DFT results

Within PW91, trigonal K$_{2}$GeF$_{6}$ (under uniaxial strain of +1% in the [0001] direction) is found to have a calculated band gap E$_{g}$ of 6.16 eV.